Calculated properties

Crystal; System; Method; Largest harmonic wavenumber [cm⁻¹]
aqueous [Hf(C2O4)(OH)(H2O)4]⁺; "pentagonal bipyramidal, singlet, ligand bound by 2 carboxyl O; ligand, in any protonation state: oxalate"; B3LYP-D4/C-PCM with no outer waters; 3901
aqueous [Ge(C6H4NO2)(OH)3(H2O)]; "distorted octahedral, singlet, ligand bound by 1 carboxyl O and 1 ring N; ligand, in any protonation state: picolinate"; B3LYP-D4/C-PCM with no outer waters; 3816
aqueous-phase [Ga(C₄H₁₃N₃)(H₂O)₃]3+; "octahedral, singlet, ligand bound by 3 amine N; ligand, in any protonation state: diethylenetriamine"; B3LYP-D4/C-PCM with no outer waters; 3794
[Rh(NH₃)(OH)(H₂O)₄]2+ in water; S = 0 state in an octahedral environment; B3LYP-D4/C-PCM with no outer waters; 3795